Q: What does r2SCAN+rVV10 give for the reaction CCTBA → CO* + C11H10Co2O5* (dissociative adsorption) on clean Ir(111) (1.02 nm² supercell) (remark: this method missed its lab check on barriers; the saddle may be that of another motion)?
A: The ΔE‡ (from the adsorbed state) is 0.22 eV, the transition state energy with respect to the isolated reactants is -0.68 eV, the barrier for the reverse reaction is 2.87 eV and the overall barrier height, largest energy difference between any state and a later, higher one is 0.22 eV.

Task: estimate the PBEsol on r2SCAN geometries result for dissolved Ca in WC [P-6m2] (rich limits from the elemental reference phases or the onset of spontaneous vacancy formation, neglecting secondary compound phases) (remark: the same calculation in r2SCAN missed its lab check; may not be converged with the cell's size; this route is in doubt).
Answer: Q (V_W mechanism, equilibrium, W-rich, from the most stable site) 9.76 eV and equilibrium Ea for W-vacancy-assisted diffusion from the ground-state site, C-rich 9.27 eV

Q: What does HSE06 on r2SCAN geometries give for Fe on Ge's site at the Lomer edge dislocation in Ge [Fd-3m] (Burgers vector 1/2⟨110⟩, line along ⟨110⟩, glide plane (001), core structure: 5/7 ring, one defect per 16.1 Å of line) (remark: the same calculation in r2SCAN missed its lab check in Si; a lower bound; may be much too strong, as the cell's other dislocations add to the shear; an electronic state is unsure; the crystal between the cell's cores is strongly sheared)?
A: The binding energy to the dislocation, positive if they attract, Fermi level 12% of the way up the gap, charge -2 at the core and -1 in the bulk is 0.92 eV.

Q: What does r2SCAN+rVV10 give for the reaction O(surface) + 1/2 S2(g) → S(surface) + 1/2 O2(g) on initially bare tetragonal SrTiO3(001), SrO-ended, after replacing 2.5 O per nm² by S (1.21 nm² supercell) (remark: not checked against measurements)?
A: The mean energy of reaction for building up this coverage from zero is 0.55 eV.

Task: estimate the RPBE ΔSCF on r2SCAN+rVV10 geometries result for an O atom (bonded to H and C; donating an H bond to O) of intact adsorbed acetylacetone (enol) on clean Pd(111) (at a coverage of 0.95/nm²) (remark: not checked against measurements).
Answer: core-level O 1s binding-energy shift (relative to O bonded to H and C in gaseous Hacac, after adding the adsorbate-free surface's work function) -1.37 eV

Q: What does r2SCAN+rVV10 give for the reaction O-Ni(iPr-amd)* + H2S → O-Ni(SH)* + HiPr-amd (co-reactant's ligand exchange; following O-H* + Ni(iPr-amd)2 → O-Ni(iPr-amd)* + HiPr-amd; the grafted Ni is bonded to one O and one OH of the surface; iPr-amd = N,N'-diisopropylacetamidinato) on hydroxylated α-cristobalite SiO2(101) with 4.9 single silanols per nm² (1.63 nm² supercell) (remark: the reference surface isn't in its lowest form; the reference surface relaxed to a lower form)?
A: The ZPE correction to the activation barrier, relative to the adsorbed state is -0.09 eV, the ZPE correction to the transition state energy, referenced to the separated reactants is 0.01 eV, the zero-point energy correction to the adsorption energy before reaction is 0.11 eV and the difference in zero-point energy between the separated products and the separated reactants (products minus reactants) is 0.17 eV.

Task: estimate the PBE0-D3(BJ)/SMD//B3LYP-D4 with no outer waters result for the aqueous conversion of [TiO(C2H4O2)(OH)2]²⁻ (distorted square pyramidal, singlet, ligand bound by 2 alcohol O) to [Ti(C2H4O2)(OH)4]²⁻ (octahedral, singlet, ligand bound by 2 alcohol O) (balanced by liquid water; ligand, in any protonation state: ethylene glycol) (remark: not checked against measurements).
Answer: standard Gibbs energy change at 25 °C 11.9 kJ mol⁻¹

Task: estimate the HSE06 band edges on the r2SCAN+rVV10 line-up result for the Mo(110)/w-Al0.75Y0.25N(0001)/Mo(110) capacitor in short circuit (8 cation planes, ordered, zigzag minority-cation chains, bcc Mo matched to film, single domain) (remark: this method missed its lab check; the electrode is strained by up to 5.1%; an interface reacted).
Answer: electron Schottky barrier height with polarization pointing away from the interface 0.95 eV, EC − EF at the interface that the polarisation points towards 1.69 eV, hole injection barrier at the electrode from which the polarization points away 3.09 eV and Schottky barrier for holes ΦBp (P toward the contact) 2.36 eV

Task: estimate the PBEsol on r2SCAN geometries result for an additional gold atom in the amorphous Ru80P20 matrix (relaxed from the largest voids, site-averaged) (remark: not checked against measurements; a learned potential made the glass; other atoms move most in some hops).
Answer: saddle-point energy of the lowest-barrier hop relative to bulk Au 3.35 eV

Q: What does r²SCAN give for interstitial H in amorphous In-Sn-Zn oxide (In:Sn:Zn = 1:1:1) (charge -1, with H bonded to Zn at 1.57 Å, In at 2.15 Å, and 2.52 Å from the nearest O) (remark: a learned potential made the glass; this method's wavenumbers just missed their lab check)?
A: The highest hydrogen mode frequency, harmonic is 1736 1/cm and the Bader charge on H is -0.43 e.

Task: estimate the HSE06 on r2SCAN geometries result for an In atom (bonded to 6 O at 2.06 to 2.39 Å) in In-Ga-Zn oxide (amorphous, 2:3:1 metal atomic ratio) (pristine structure from quench run 5) (remark: such values missed their lab check, which had only other elements; a learned potential made the glass).
Answer: ¹¹⁵In nuclear quadrupole coupling constant (C_Q) 154 MHz

Task: estimate the HSE06 ΔSCF on r2SCAN+rVV10 geometries result for a surface O atom (bonded to H, and to Si of the adsorbate; accepting an H bond from O, donating an H bond to O; 0.3 Å above the adsorbate-free surface's top heavy atom) beside reacted SiH2Cl2 (split into ClH3OSi (with OH from the slab, with no bond to the surface) and Cl (on Al)) on Al2O3(0001) (α phase, hydroxylated, terminal OH: 5.1 nm⁻², bridging OH: 5.1 nm⁻²) (at a coverage of 0.73/nm²) (remark: its lab check passed, but had no case like this; other products may be lower).
Answer: O 1s binding energy (referenced to the vacuum level of the adsorbate-free surface, calibrated to one measured line) 537.57 eV and O 1s chemical shift referenced to the substrate's own O 1s line 1.08 eV

Task: estimate the HSE result for regular aluminum-oxygen bond near the interface of amorphous Al2O3 on amorphous SiO2 (0.6 Å into the amorphous Al2O3 from interface 1, total charge 0, reaction: among the atoms of Al-O + HF, a step that breaks Al-O, Al-O, Al-F and O-H and forms Al-F, Al-F, O-H and O-H) (remark: one path at one site in one model; a more direct path may be much lower; not checked against measurements).
Answer: apparent reaction barrier measured from the isolated neutral site and gaseous HF 1.58 eV

Q: What does r2SCAN-D4/SMD//B3LYP-D4 with 12 explicit outer waters give for the reaction [TiO(C2H4O2)(H2O)4]²⁺ + C2H4O2 ⇌ [TiO(C2H4O2)2(H2O)3]²⁺ + H2O in aqueous solution (ligand, in any protonation state: acetate) (remark: not checked against measurements, and ωB97M-V/SMD's mean absolute error on binding constants is 2.5 log units)?
A: The logarithm of the equilibrium constant (log_10 K) at 25 °C is -1.7.

Q: What does G0W0@ωB97X-D3(BJ)//ωB97X-D3(BJ) give for gaseous Mo(PhEt)2 (name: bis(ethylbenzene)molybdenum) (remark: not checked against measurements)?
A: The binding energy of occupied level 19, counted from the highest, with levels of like energy grouped is 19.4 eV, the binding energy of occupied level 20, counted from the highest, with levels of like energy grouped is 20.5 eV, the binding energy of occupied level 21, counted from the highest, with levels of like energy grouped is 23.0 eV, the binding energy of occupied level 22, counted from the highest, with levels of like energy grouped is 23.4 eV, the binding energy of occupied level 23, counted from the highest, with levels of like energy grouped is 24.5 eV and the binding energy of occupied level 24, counted from the highest, with levels of like energy grouped is 26.1 eV.

Task: estimate the RPBE result for Mo5Si3 [I4/mcm] (structure type W5Si3, tensile axis ∥ [110], other σij = 0) (remark: not checked against measurements; in r2SCAN an instability sets in before the peak).
Answer: engineering tensile strain at peak stress 17.5 %